Calculated properties

GGA-PBE gives Mn substituting for Ta (site 1 of 2) in TaN (P63/mmc) (1 in 16) a density of states within about 0.4 eV of the Fermi level of 0.286 states/eV per atom, a spin polarisation near the Fermi level of 11.75 %, a net spin moment of the cell of 2.371 μB and a largest spin moment on one atom of 2.553 μB.

GGA-PBE gives a neutral Cr vacancy (V(Cr)) in CrN (chromium mononitride) (I4/mmm) (32 atoms per supercell) a density of states within about 0.4 eV of the Fermi level of 0.650 states/eV per atom, a spin polarisation near the Fermi level of 5.25 %, a net spin moment of the cell of 1.586 μB and a largest spin moment on one atom of 1.986 μB.

r2SCAN meta-GGA predicts that P replacing S (P(S)) in thiospinel nickel cobalt sulfide (with 12.5% phosphorus) has a density of states within about 0.4 eV of the Fermi level of 0.557 states/eV per atom.

r²SCAN+SOC gives As replacing Ge (As(Ge)) (site 4 of 4) in Si3CGe2 (Cm) (with 8.33% arsenic) a density of states within about 0.4 eV of the Fermi level of 0.101 states/eV per atom.

GGA-PBEsol gives InAg4Mg3 (R-3m) a density of states within about 0.4 eV of the Fermi level of 0.259 states/eV per atom.

r2SCAN meta-GGA predicts that Ge replacing Ni (Ge(Ni)) in 3R-silver nickelate (with 25% germanium) has a density of states within about 0.4 eV of the Fermi level of 0.295 states/eV per atom, a spin polarisation near the Fermi level of 96.89 %, a net spin moment of the cell of 4 μB and a largest spin moment on one atom of 1.223 μB.

GGA-PBEsol gives a neutral Cl interstitial in K2WCl6 (Fm-3m) (36-atom cell) a density of states within about 0.4 eV of the Fermi level of 0.692 states/eV per atom.

GGA-PBEsol gives neutral Nb on the Sr site (Nb(Sr)) (site 1 of 2) in TiNb2Sr3O9 (P-3m1) (30 atoms per supercell) a density of states within about 0.4 eV of the Fermi level of 0.309 states/eV per atom.

GGA-PBEsol predicts that Al2LaBaSi2 (P6/mmm) has a density of states within about 0.4 eV of the Fermi level of 0.534 states/eV per atom.

GGA-PBE predicts that a neutral interstitial O atom (O(i)) in MoW2NbSe8 (Pmm2) (24 atoms per supercell) has a density of states within about 0.4 eV of the Fermi level of 0.091 states/eV per atom.

rVV10 gives a neutral Ti-on-Nb antisite in TiNbSi4 (F222) (36-atom cell) a density of states within about 0.4 eV of the Fermi level of 0.280 states/eV per atom.

GGA-PBE predicts that As replacing Si (As(Si)) (next to 4 Hf, 2 Si and 3 Ti) in ordered Hf0.5Ti0.5Si (P21/m) (on 1 of 16 sublattice sites) (remark: doubtful: the average over energy may be far from the value at the Fermi level itself, and can even change the other way) has a density of states within about 0.4 eV of the Fermi level of 0.378 states/eV per atom.

DFT-LDA gives Al3Ga5N3Sb5 (P3m1) a density of states within about 0.4 eV of the Fermi level of 0.224 states/eV per atom.

GGA-PBEsol gives Ga replacing Si (Ga(Si)) (site 5 of 5) in ordered TiSi0.875Ge0.125 (P2/m) (on 1 of 14 sublattice sites) a density of states within about 0.4 eV of the Fermi level of 0.594 states/eV per atom.

GGA-PBE gives MoHf3N4 (Pmn21) a density of states within about 0.4 eV of the Fermi level of 0.382 states/eV per atom.

DFT-LDA gives Ni substituting for Pt (next to 8 Co, 2 Pd and 2 Pt) in Co4Pt3Pd (Cmmm) (8.33% Ni) a density of states within about 0.4 eV of the Fermi level of 1.271 states/eV per atom, a spin polarisation near the Fermi level of -55.95 %, a net spin moment of the cell of 34.25 μB and a largest spin moment on one atom of 1.757 μB.